Q: What does ωB97M-V//r2SCAN+rVV10 give for the CHF<sub>3</sub>/MgO(100) adsorption system with a bare substrate (intact molecule, surface coverage 0.71 nm^-2) (remark: not checked against measurements)?
A: The adsorption energy (negative if bound) is -0.35 eV.

Task: estimate the ωB97X-D3(BJ) result for the gas-phase abstraction pathway from W(CH<sub>3</sub>)<sub>6</sub> + H to W(CH<sub>2</sub>)(CH<sub>3</sub>)<sub>5</sub> + H<sub>2</sub>.
Answer: activation entropy at 298 K and 1 bar (from separated reactants, doublet path) -90.1 J/(mol K) and zero-point contribution to the activation enthalpy (from separated reactants, doublet path) -5.9 kJ/mol

Task: estimate the HSE06 ΔSCF on r2SCAN geometries result for the oxygen–hydrogen complex (O<sub>C</sub>–H<sub>i</sub>) in 4H-CSi (P6<sub>3</sub>mc) (4H polytype, charge -1, on the C site with 4 Si at 1.89 Å, atom: C with 4 Si at 1.84 to 1.89 Å, 2.3 Å from the defect) (remark: such values missed their lab check).
Answer: core-level C 1s binding-energy shift (relative to the same site in the perfect crystal) -0.70 eV and core-level C 1s binding-energy shift (relative to the mean over C's sites in the perfect crystal) -0.72 eV

Q: What does RPBE//rev-vdW-DF2 give for cyclo[CH(SiH<sub>3</sub>)CHCHCHCH](ads) → C5H5(ads) + SiH<sub>3</sub>(ads) over Si-terminated Mo<sub>5</sub>Si<sub>3</sub> (110) (remark: not checked against measurements)?
A: The reaction energy (each species adsorbed separately) is -0.36 eV.

Task: estimate the r2SCAN on HSE06 geometries result for Ir on Ti's site in rutile TiO2 (P42/mnm) (charge +1, spin 1, about D2h symmetry, nucleus: O with 1 Ir at 1.97 Å and 2 Ti at 1.97 to 1.99 Å, 1.97 Å from the atom with the most spin, mean of 4 alike) (remark: in a test radical the isotropic part was over 25% off the all-electron value).
Answer: isotropic ¹⁷O hyperfine coupling a -6.14 MHz and axial ¹⁷O hyperfine coupling b (A∥ = a + 2b) -7.86 MHz

Q: What does rev-vdW-DF2 give for the band of the Mo-O stretch of O bonded to C and three Mo (the higher in wavenumber of 2 such; one mode per cell) at the reacting site before the step OMe* → H2C=O* + H* (earlier: OMe is adsorbed alone) on clean Mo(110) surface (simulation cell of 1.1 nm²) (remark: such values missed their lab check in r2SCAN+rVV10)?
A: The harmonic wavenumber is 380 cm-1.

Task: estimate the LDA result for Al/V co-doped tetragonal HfO<sub>2</sub> (P42/nmc) with 3.12% Al and 3.12% V on the cation sites (fully relaxed, single Hf<sub>30</sub>AlVO<sub>64</sub> SQS) (remark: the same calculation in r2SCAN+rVV10 missed its lab check; the tetragonal cell is distorted, and is tetragonal only on average).
Answer: energy relative to the polar Pca21 phase 23.5 meV per formula unit

Task: estimate the harmonic transition-state theory on r2SCAN+rVV10//rev-vdW-DF2 result for the step cyclo[C(CH<sub>3</sub>)N(CH<sub>3</sub>)SiHN(CH<sub>3</sub>)]* → SiHN(C(CH<sub>3</sub>)(NCH<sub>3</sub>))(CH<sub>3</sub>)* on the Co(0001) slab (remark: the same calculation in rev-vdW-DF2 missed its lab check on barriers; DFT didn't follow the whole path).
Answer: log10 of the forward rate constant in s⁻¹ (200 °C) 12.4, log10 of the forward rate constant in s⁻¹ (300 °C) 12.5, log10 of the forward rate constant in s⁻¹ (400 °C) 12.6 and log10 of the backward rate constant in s⁻¹ (300 °C) 10.2

Task: estimate the r2SCAN result for C on O's site with added H near the interface of amorphous HfO2 on amorphous In2O3 (2.3 Å into the amorphous In2O3 from interface 1) (remark: one site in one model; includes a wider rearrangement of the stack; an unsure charge correction; the passivant doesn't stay bonded at the defect; its depth differs with its charge; not checked against measurements).
Answer: binding energy (positive if bound) relative to interstitial H 4.9 Å into the amorphous In2O3 (Fermi level at the VBM of amorphous In2O3) -1.03 eV, binding energy (positive if bound) relative to interstitial H 4.9 Å into the amorphous In2O3 (Fermi level at mid-gap of amorphous In2O3) -1.03 eV and binding energy (positive if bound) relative to interstitial H 4.9 Å into the amorphous In2O3 (Fermi level at the CBM of amorphous In2O3) -1.03 eV

Q: What does HSE06-D3(BJ) on r2SCAN+rVV10 geometries give for a bilayer of GaSe-type GaInS2 (S-In-Ga-S from the bottom) on ZrS2 midway between AbC AbbA and AbC BccB stacking (stacking listed bottom to top, anions in uppercase, layers strained to a common in-plane lattice constant) (remark: not checked against measurements)?
A: The electrostatic potential step (vacuum above minus below) is 442.2 mV.

Q: What does rev-vdW-DF2 give for an ordered monolayer of the carboxylic acid C3H6O2 (R-COOH → RCOO* + ½ H2, R = ethyl) on bare Ir(111) surface (areal density 5.24 nm⁻², 1-molecule supercell) (remark: this kind of calculation missed its lab check)?
A: The monolayer thickness (from the uncoated surface's top atom to the molecules', not counting H) is 4.3 Å.

Q: What does HSE06 give for H interstitial near the amorphous La<sub>2</sub>O<sub>3</sub>/amorphous SiO<sub>2</sub> interface (at a depth of 3.1 Å in amorphous La<sub>2</sub>O<sub>3</sub> from interface 1, bonded to 1 La + 1 O for q = +1 and to 3 La for q = -1) (remark: one site in one model; the H stays a proton, with its electrons on the stack's own atoms; this method missed its lab check)?
A: The effective correlation energy U (charge 0) is -1.43 eV.

Task: estimate the HSE06-D3(BJ)//r2SCAN+rVV10 with a CCSD(T) cluster correction result for the etch step (*N)2(*NH)Si(CH3) + HF(g) + H2O(g) → (*N)2SiF(CH3)···*NH2 + H2O(g) (HF adding across the Si-N back bond (to *NH), with H2O as the proton's relay) on β-Si<sub>3</sub>N<sub>4</sub>(0001) with a mixed termination of 6.0 NH<sub>2</sub> nm⁻² and 6.0 NH nm⁻² (in-plane cell area of 1.50 nm²) (remark: r2SCAN+rVV10 missed its lab check on barriers; a better way to the gas may need less; a proton is already shared or passed in the adsorbed state).
Answer: overall barrier (largest rise from any state to a later one, desorption included) 1.87 eV

Task: estimate the HISS result for a C vacancy with added H near the interface of nitrided SiO2 on the polar faces of 4H-SiC (3.8 Å into 4H-SiC from interface 1, Si face (0001) of 4H-SiC against nitrided SiO<sub>2</sub>) (remark: one site in one model; not checked against measurements).
Answer: binding energy (positive if bound) relative to a free H atom (charge +2 before and after) 1.82 eV, binding energy (positive if bound) relative to a free H atom (charge +1 before and after) 2.60 eV, binding energy (positive if bound) relative to a free H atom (charge 0 before and after) 2.35 eV, binding energy (positive if bound) relative to a free H atom (Fermi level at the VBM of 4H-SiC) 2.88 eV and binding energy (positive if bound) relative to a free H atom (Fermi level at mid-gap of 4H-SiC) 2.60 eV

Q: What does HSE06 on r2SCAN geometries give for an In atom (bonded to 5 O; 2.66 Å from the defect) at interstitial H (charge +1; as a hydroxyl; nearest metals In at 2.5 Å, In at 2.6 Å, In at 2.7 Å, In at 2.8 Å and In at 2.9 Å) in amorphous In2O3 (remark: such values missed their lab check, which had only other elements; a learned potential made the glass; the sign means little, as η is near 1)?
A: The quadrupole coupling C_Q of ¹¹⁵In is -193 MHz.

Q: What does r2SCAN give for diffusion of the pair of substitutional Cl and a vacancy on Co sites along the coincidence interface of Si-terminated CoSi2(111) with Si-terminated 3C-SiC(111) (matched at 9:13 surface cells, rotated by 13.9°, SiC strained by 1.5% and 1.5%) (remark: this method missed its lab check; an idealized interface; a path might leave an antisite behind; a lower path may exist)?
A: The migration barrier (along [-101]) is 3.01 eV, the migration barrier (along [1-21]) is 3.01 eV, the migration barrier in the easiest direction minus the bulk's is 0.29 eV and the migration barrier in the easiest direction minus the bulk's, plus the segregation energy is -2.32 eV.

Task: estimate the transition-state theory with Eckart tunneling on PBE0-D3(BJ)//ωB97X-D3(BJ) result for the gas-phase ligand exchange Pt(CH3)3Cp + Al(CH3)3 → Pt(CH3)4 + Al(CH3)2Cp (remark: not checked against measurements).
Answer: log10 of the rate constant in cm³ molecule⁻¹ s⁻¹ (100 °C, high-pressure limit) -25.8, log10 of the rate constant in cm³ molecule⁻¹ s⁻¹ (200 °C, high-pressure limit) -22.4, log10 of the rate constant in cm³ molecule⁻¹ s⁻¹ (300 °C, high-pressure limit) -20.9 and log10 of the rate constant in cm³ molecule⁻¹ s⁻¹ (400 °C, high-pressure limit) -20.0

Q: What does optB86b-vdW on r2SCAN geometries give for Sc on Zr's site in ZrC (Fm-3m) (rich limits set by the pure elements or spontaneous vacancies, ignoring other compounds) (remark: not checked against measurements)?
A: The solution energy (Zr-rich, Sc from bulk Sc) is 0.14 eV and the solution energy (C-rich, Sc from bulk Sc) is -1.05 eV.

Task: estimate the DD-r2SCAN result for an aluminum vacancy (VAl) in θ-Al<sub>2</sub>O<sub>3</sub> (C2/m) (Al site with O coordination number 4 and average bond distance 1.77 Å, supercell moment 2 μB for charge -1, 1 μB for charge -2, metastable atomic arrangement for charge -2).
Answer: transition level above valence band (-1/-2) 3.71 eV and transition level below conduction band (-1/-2) 4.94 eV

Task: estimate the r2SCAN+rVV10 result for the band of the Si-O stretch of OH bonded to Si (mixed with the bend of OH bonded to Si; motion of the slab's own bonds; 5 modes per cell) at the reacting site before the step O-SiMe3* + ZrCl4 → O-ZrCl3* + SiMe3Cl (earlier: SiMe3(NMe2) binds at O-H and loses NMe2 as HNMe2) on SiO<sub>2</sub>(101) (α-cristobalite, 4.9 single silanols/nm²) (simulation cell of 1.6 nm²).
Answer: mean length of the stretching bonds 1.629 Å, Cartesian force constant between the bond's two atoms (along the bond) 26.4 eV/Å² and share of the named motion in the band 52 %

Q: What does r2SCAN+rVV10 give for ruthenium (0001) surface, bare before adsorption, with 11.9 × 10¹⁴ I atoms/cm² adsorbed (cell area 0.76 nm²) (remark: a rebuilt layer, which a real surface needn't reach; from a provisional projection)?
A: The mean I-Ru ICOHP (added I bonded to 2 Ru, with at least one of those over 0.6 Å above it) is -2.25 eV and the mean I-Ru bond order ICOBI (added I bonded to 2 Ru, with at least one of those over 0.6 Å above it) is 0.44.

Q: What does harmonic transition-state theory on r2SCAN+rVV10//rev-vdW-DF2 give for CH<sub>3</sub>CH(CH<sub>3</sub>)NC(CH<sub>2</sub>)NCH(CH<sub>3</sub>)CH<sub>3</sub>(ads) → CH<sub>3</sub>CH(CH<sub>3</sub>)NC(CH)NCH(CH<sub>3</sub>)CH<sub>3</sub>(ads) + H(ads) on CoSi<sub>2</sub>(110) with mixed Co/Si termination (remark: the same calculation in rev-vdW-DF2 missed its lab check on barriers)?
A: The log10 of the forward rate constant in s⁻¹ (200 °C) is 7.3, the log10 of the forward rate constant in s⁻¹ (300 °C) is 8.4, the log10 of the forward rate constant in s⁻¹ (400 °C) is 9.1 and the log10 of the backward rate constant in s⁻¹ (300 °C, per site at unit coverages) is 5.1.

Task: estimate the r2SCAN result for W substitutional for Mo at the C11b MoSi<sub>2</sub> (211) twin boundary (solute at its minimum-energy site, area per solute 0.85 nm²).
Answer: shortest W-Si distance from the solute 2.49 Å, shortest W-Mo distance from the solute 3.13 Å, Bader charge of the W solute 0.12 e and Voronoi volume of the W solute 14.1 Å³

Task: estimate the PBE0-D3(BJ)//ωB97X-D3(BJ) result for the reactant complex of the gas-phase ligand exchange Hf(N(CH3)2)3Cp + Zn(C2H5)2 → Hf(N(CH3)2)2(C2H5)Cp + Zn(N(CH3)2)(C2H5) (singlet) (remark: not checked against measurements).
Answer: enthalpy at 298 K relative to the separated reactants -35.9 kJ/mol

Q: What does HSE06 give for the tellurium–hydrogen complex (Te<sub>P</sub>–H<sub>i</sub>) in cubic GaP (charge +1, spin 1/2, about Cs symmetry, nucleus: Ga with 4 P at 2.34 to 2.38 Å and 1 H at 2.56 Å, 3.92 Å from the atom with the most spin, mean of 2 alike) (remark: this charge is never the stable one)?
A: The net spin on the atom (in its Voronoi cell) is 0.034 electrons, the net s spin on the atom (in its PAW sphere) is 0.015 electrons, the net p spin on the atom (in its PAW sphere) is 0.021 electrons and the net d spin on the atom (in its PAW sphere) is 0.002 electrons.

Q: What does r2SCAN give for F-43m ZnTe with [Na_Zn] = 1.1×10²¹ cm⁻³ (6.25% of Zn sites) (periodically repeated neutral impurity, at the pure host's r2SCAN+rVV10 lattice constants, SOC not included) (remark: not checked against measurements)?
A: The Fermi level below the valence band edge is 0.213 eV and the Fermi level below the conduction band edge is 2.117 eV.

Task: estimate the rev-vdW-DF2//r2SCAN+rVV10 result for the reaction PH2C(CH3)3(g) → PHC(CH3)3* + H* (dissociative adsorption) at neighbouring atoms of two dimers in one row (bare Ge and bare Ge) on bare Ge(001)-2×1 surface (surface supercell of 2.56 nm²) (remark: r2SCAN+rVV10 missed its lab check on barriers).
Answer: activation barrier (from the adsorbed state) 0.82 eV, transition-state energy (relative to the separated reactants) -0.42 eV and reverse barrier 0.67 eV

Task: estimate the r2SCAN result for Zn2SnO4 (P4122) with Si on 3.12% of the Zn sites (7.7×10²⁰ cm⁻³) (periodic array of neutral dopants, site beside 4 O, at the undoped r2SCAN lattice, site symmetry 2, no spin-orbit coupling) (remark: not checked against measurements; another form is close in energy, and other methods may prefer it).
Answer: shift on doping of the lowest level into which the valence band edge splits -0.089 eV, spectral weight of the lowest level into which the valence band edge splits 39 %, shift on doping of the second-lowest level into which the valence band edge splits 0.031 eV and spectral weight of the second-lowest level into which the valence band edge splits 51 %

Task: estimate the PBEsol on HSE06 geometries result for the aluminum–yttrium complex (AlGe–YGe) in alpha-quartz GeO<sub>2</sub> (charge -1, spin 1/2, about C1 symmetry, nucleus: Al with 4 O at 1.72 to 1.81 Å, part of the defect, 1.81 Å from the atom with the most spin) (remark: the isotropic part lacks core polarization).
Answer: isotropic ²⁷Al hyperfine coupling a -28.8 MHz and axial ²⁷Al hyperfine coupling b (A∥ = a + 2b) 0.86 MHz

Q: What does rev-vdW-DF2 give for the reaction Co(iPr-dad)2(g) + AlH(CH3)2(g) → CoAl(s) + 14/3 CH3CCH(g) + 4 HCN(g) + 49/6 H2(g) (iPr-dad: 1,4-diisopropyl-1,4-diazabutadiene) (remark: this method missed its lab check, putting depositions too far uphill)?
A: The electronic reaction energy is 16.38 eV, the reaction free energy with each gas at 1 bar (200 °C) is 3.82 eV, the reaction free energy with each gas at 1 bar (300 °C) is 1.67 eV and the reaction free energy with each gas at 1 bar (400 °C) is -0.49 eV.

Q: What does ωB97X-D3(BJ) give for the encounter complex of the gas-phase protolysis SnCl₂ + (CH₃)₂NNH₂ → Sn(CH₃N(CH₃)NH)Cl + HCl (singlet)?
A: The Sn-Cl distance (bond that the reaction breaks) is 2.41 Å, the Sn-Cl Mayer bond order (bond that the reaction breaks) is 0.84, the H-N distance (bond that the reaction breaks) is 1.02 Å, the H-N Mayer bond order (bond that the reaction breaks) is 0.97, the Sn-N distance (bond that the reaction forms) is 2.35 Å and the Sn-N Mayer bond order (bond that the reaction forms) is 0.43.

Q: What does rev-vdW-DF2 give for gaseous Fe(C5H4Cl)(C5H5) (C5H4Cl has SMILES Clc1cc[cH-]c1) (from the crystal, s.g. P21/c, 8 f.u./primitive cell, disorder removed (ordered model))?
A: The dipole moment is 1.76 D and the mean Fe-C bond length is 2.031 Å.